First-principles data

Zr2Sc3KS6 in P-3m1, trigonal, (0001) surface | r²SCAN | surface energy: 0.59 J/m2
sodium metagermanate in Cc, monoclinic, (021) surface | r²SCAN | surface energy: 0.81 J/m2
NiIrGa3 in P3m1, (02-21) surface, no spin | r2SCAN+rVV10 | surface energy: 1.57 J/m2
CeTe2I2 in C2/m, monoclinic, (101) surface | r2SCAN+rVV10 (remark: perhaps lowered by a distortion) | surface energy: 0.23 J/m2
Co3Th3Sb4 in I-43d, cubic, (310) surface | r²SCAN | surface energy: 1.15 J/m2
Ta2In5La5Sr4O24 in P1, triclinic, (01-1) surface | r²SCAN | surface energy: 1.12 J/m2
Be21Zn6GeTe28 in R3, rhombohedral, (10-10) surface | r²SCAN | surface energy: 0.45 J/m2
VO(AsO4) in P21/c, (210) surface | r2SCAN+rVV10 | surface energy: 0.78 J/m2
Cu3YGd12O24 in P-1, triclinic, (1-10) surface | r²SCAN | surface energy: 0.84 J/m2
AuCu3O4 in P-6m2, hexagonal, (21-30) surface | r²SCAN | surface energy: 0.89 J/m2
Ga2Zr in Cmmm, orthorhombic, (100) surface | r²SCAN | surface energy: 1.25 J/m2
KNaTlGaF6 in P42/mmc, (101) surface | r²SCAN | surface energy: 0.47 J/m2
Ir7Ta in P-6m2, hexagonal, (10-11) surface | r²SCAN | surface energy: 2.78 J/m2
ordered W0.5Mo0.5CoB in Pmn2_1, orthorhombic, (001) surface, no spin | r²SCAN | surface energy: 3.75 J/m2
Sn2LiTe3 in P4/mmm, tetragonal, (111) surface | r2SCAN+rVV10 (remark: perhaps lowered by a distortion) | surface energy: 0.34 J/m2
Ni5B3 in I4/mcm, (213) surface, no spin | r²SCAN | surface energy: 2.24 J/m2